Simulation summary

ordered AlSb0.75As0.25 (P-43m) | PBE0 (remark: doubtful: it includes the strain energy of another functional's geometry) | AlAs–AlSb mixing energy (F-43m endmembers as reference) 28.16 meV atom⁻¹
ordered AlSb0.5As0.5 (P-4m2) | revPBE+D3(BJ) (remark: doubtful: it includes the strain energy of another functional's geometry) | AlAs–AlSb mixing energy (F-43m endmembers as reference) 32.00 meV atom⁻¹